Calculated properties

When GaMe3 adsorbed on α-cristobalite SiO2(101) with 4.9 F per nm² (not dissociated, surface concentration 0.61E14 cm-2) is calculated with r2SCAN+rVV10, the deformation energy of the substrate is 0.01 eV, the distortion energy of the adsorbate, E_dist,ads is 0.01 eV, the interaction term of the adsorption energy, with adsorbate and surface in their deformed geometries is -0.48 eV and the nonlocal correlation contribution to the adsorption energy (dispersion) is -0.26 eV.